Simulation summary

a mean-field microkinetic model on r²SCAN+rVV10//rev-vdW-DF2 (worse than guessing on published processes) predicts that Ru(0001) surface under thermal ALD of Ru with [RuCl2(CO)3]2 and (CH3)2NNH2 supplied in turn (doses: 10 Pa for 2 s then 100 Pa for 10 s, with 5 s purges) (remark: this model missed its lab check; the model has no sink for the precursor's carbon, so any that stays limits growth; no growth of Ru; that may be false, as this functional puts deposition too far uphill) has a net number of Ru atoms deposited per unit area per cycle at 200 °C of 0.00 atoms/nm².